[r2SCAN+rVV10//rev-vdW-DF2] the reaction CH3CH(CH3)OH* → CH3CH(CH3)O* + H* on Mo(110) precovered with 8.0 Cl per nm², 1.12 nm² cell (remark: the same calculation in rev-vdW-DF2 missed its lab check on clean surfaces' barriers; any barrier to entering the layer is left out): energy of the transition state relative to the gas-phase reactant = 0.11 eV
[RPBE//rev-vdW-DF2] reaction Ir(hfac)(CO)2* → Ir(CO)2* + hfac* on Ir(111) precovered with 6.2 CH3 per nm², 1.61 nm² cell, hfac: hexafluoroacetylacetonate (remark: the barrier may be too high, as the path starts above the reactants' lowest state): energy of the transition state relative to the gas-phase reactant = 4.36 eV
[optB88-vdW//rev-vdW-DF2] the reaction HCHO* → CH2* + O* on Ru(0001) precovered with 2.5 acac per nm², 1.59 nm² cell, acac: acetylacetonate (remark: the same calculation in rev-vdW-DF2 missed its lab check on clean surfaces' barriers; the barrier may be too high, as the path starts above the reactants' lowest state; any barrier to entering the layer is left out): energy of the transition state relative to the gas-phase reactant = -0.24 eV